Calculated properties

compound; space group; case; theory; remark; result
Cu2O(100) with 5.6 bridging OH per nm² (a model of copper's native oxide); -; inhibitor layer of butanal (bound by butanal → C4H8O*), 1.43 nm² cell; HSE06-D3(BJ)//r2SCAN+rVV10; "r2SCAN+rVV10 missed its lab check on layers' densities and losses; sensitive to the site; this layer may not form"; saturated surface coverage, with filling stopped when sites run out or the energy gain per further molecule is more than 0.5 eV below that of the first 5.6 molecules per nm²
YReB4; Pbam; r2SCAN structure, axes c < a < b; LAK + Boltzmann transport with a constant mean free path; "the same calculation in r2SCAN missed its lab check; the mean Hall coefficient's sign depends on the scattering that is assumed"; "295 K ordinary Hall coeff. (low field, B along a, − for electrons, + for holes) -0.948 ×10⁻¹⁰ m³/C; low-field Hall coefficient R_0 for H ∥ b at T = 295 K -1.65 ×10⁻¹⁰ m³/C; normal Hall coefficient at 295 K in a weak magnetic field parallel to c (negative for n-type conduction) -4.64 ×10⁻¹⁰ m³/C; direction-averaged ordinary low-field Hall coefficient R_H at 295 K (negative for electrons) -2.41 ×10⁻¹⁰ m³/C"
[Ta(OH)3(H2O)3]²⁺(aq) ⇌ [Ta(OH)4(H2O)2]⁺(aq) + H⁺(aq); -; -; LC-ωPBE-D3(BJ)/SMD//B3LYP-D4 with no outer waters and a literature proton hydration energy; "the same calculation in ωB97M-V/SMD missed its lab check; the method's mean absolute error on like measurements is 4.1 log units"; −log K_a at 25 °C -6.7
Er-doped m-HfO2 (P21/c), 18.8 cat% Er, with 4.69% compensating O vacancies; -; stress-free, one quasi-random Hf26Er6O61 cell; r2SCAN+rVV10; -; "mean Er charge state from Bader partitioning, positive for electron loss 2.21 e; mean Hf charge state from Bader partitioning, positive for electron loss 2.71 e; mean O charge state from Bader partitioning, positive for electron loss -1.37 e"